DFT results

crystal & symmetry & theory & enthalpy of formation [eV/atom] & expt. \\
\hline
Na2LiSbTe3 & P213 & r2SCAN+rVV10 & -0.74 & - \\
MgZn2In4Al3SnSbN12 & P1 & r2SCAN+rVV10 & -0.55 & - \\
hafnia (HfO2) & P63/mmc & HSE06+D3 & -2.78 & HfO2 (phase not stated): formation enthalpy -271.1 kcal/mol (298 K) \\
Al7Gd7CaSiO24 & P1 & r2SCAN & -3.52 & - \\
Ga3Li8C18 & P3m1 & r2SCAN+rVV10 & -0.09 & - \\
TiAcO3 & Pm-3m & r2SCAN & -3.52 & - \\
AlLu3C3 & Pnma & r2SCAN & -0.50 & - \\
W3SeS5 & C2/m & HSE06+D3 & -0.86 & - \\
MgCa2 & Fddd & r2SCAN & -0.04 & - \\
Al2GaSb3 & Pmn21 & r2SCAN+rVV10 & -0.23 & - \\
ZnMo & Cmme & PBEsol & 0.08 & - \\
AlScBi2Sr4O12 & P-1 & r2SCAN+rVV10 & -2.65 & - \\
Cu4S3 & R-3m & PBEsol & -0.18 & - \\
SnYNa & P63/mmc & r2SCAN & -0.61 & - \\
NiRaC2 & P4/nmm & r2SCAN+rVV10 & -0.04 & - \\
hexagonal diiron phosphide & - & r2SCAN & -0.31 & formation enthalpy -38.3 kcal/mol (298 K) \\
mercury telluride (HgTe) & Pmma & r2SCAN+rVV10 & -0.09 & HgTe (F-43m): formation enthalpy -33.89 kJ/mol \\
Ag2GeS3 & Pnnm & r2SCAN+rVV10 & -0.27 & Ag2GeS3 (Cmc21): formation enthalpy -198 kJ/mol (298 K, EMF) \\
Ir8Ni13Si2B6 & Fm-3m & r2SCAN & -0.31 & - \\
NdMo6O2S6 & R-3 & r2SCAN & -1.28 & - \\
MoSc7Br12 & R-3 & r2SCAN+rVV10 & -1.53 & - \\
NaCr2O4 & Fd-3m & r2SCAN & -2.19 & - \\
MoTi & Pm-3m & r2SCAN & 0.00 & - \\
IrMg3O6 & Ia-3 & r2SCAN & -2.06 & - \\
Sr4In & Pbcm & r2SCAN & -0.22 & - \\
titanium dioxide (TiO2) & C2/m & r2SCAN & -3.26 & TiO2 (TiO2 type): formation enthalpy -945 kJ/mol, or -3.26 eV/atom \\
PdLiH2 & I41/amd & r2SCAN & -0.39 & - \\
WTl6O12 & R-3 & r2SCAN & -1.11 & - \\
willemite (zinc silicate) & - & HSE06 & -2.18 & formation enthalpy -1636.7 kJ/mol (298 K) \\
TiHfSiN4 & P4122 & r2SCAN & -1.40 & - \\
Ta3Si4N9 & P-6m2 & r2SCAN & -1.21 & - \\
Nb3Ta2BaRbO9 & P4mm & r2SCAN & -2.73 & - \\